DFT results

| crystal | space group | functional | mode-averaged Grüneisen parameter at 300 K calculated with the PBEsol functional | coefficient of linear thermal expansion parallel to the a axis at 300 K calculated with PBEsol [10⁻⁶/K] | PBEsol linear thermal expansion coefficient along the b axis at 300 K [10⁻⁶/K] | PBEsol linear thermal expansion coefficient along the c axis at 300 K [10⁻⁶/K] |
|---|---|---|---|---|---|---|
| Nb2BN | Cmcm, no. 63 | PBEsol, quasi-harmonic to first order | 1.81 | 7.8 | 3.8 | 5.9 |